Simulation summary

1. TiN(100) (clean surface), (ethylcyclopentadienyl)(pyrrolyl)ruthenium adsorbed on a full inhibitor layer of butanethiol (bound by BuSH → C4H9S* + ½ H2; 5.6 per nm²), in-plane cell area 1.78 nm²: transition-state theory on optB88-vdW//r2SCAN+rVV10 (remark: not checked against measurements; its electronic state is in doubt; the reference layer relaxed to a lower form; with estimated vibrations) log10 of the rate constant of molecular desorption in s⁻¹ (150 °C) 12.2
2. clean (111) facet of Cu, dicobalt hexacarbonyl tert-butylacetylene adsorbed on a full inhibitor layer of aniline (bound by aniline → C6H6N* + ½ H2; 5.4 per nm²), in-plane cell area 1.48 nm²: transition-state theory on optB88-vdW//r2SCAN+rVV10 (remark: not checked against measurements; with estimated vibrations) log10 of the rate constant of molecular desorption in s⁻¹ (150 °C) 9.6, log10 of the rate constant of molecular desorption in s⁻¹ (250 °C) 11.4, log10 of the rate constant of molecular desorption in s⁻¹ (350 °C) 12.6
3. methylated amorphous SiO2 (a model of SiOCH), with 2.8 Si-CH3 and 1.4 OH per nm², carrying the product of O-H* + Mo(PhEt)2 → O-Mo(PhEt)(PhEt·H)*, H2 adsorbed, 1.45 nm² cell: transition-state theory on ωB97M-V//r2SCAN+rVV10 (remark: not checked against measurements; one patch of a glass that a learned potential made; the precursor's own reaction is doubtful; the slab may have a lower form) log10 of the rate constant of molecular desorption in s⁻¹ (150 °C) 12.9, log10 of the rate constant of molecular desorption in s⁻¹ (250 °C) 12.9, log10 of the rate constant of molecular desorption in s⁻¹ (350 °C) 12.9, log10 of the rate constant of molecular desorption in s⁻¹ (450 °C) 12.8
4. clean (110) facet of W, SiH2I2 adsorbed on a full inhibitor layer of butanethiol (bound by BuSH → C4H9S* + ½ H2; 6.1 per nm²), less one molecule per cell,, in-plane cell area 1.48 nm²: transition-state theory on optB88-vdW//r2SCAN+rVV10 (remark: not checked against measurements; the reference layer relaxed to a lower form; with estimated vibrations) log10 of the rate constant of molecular desorption in s⁻¹ (250 °C) 12.9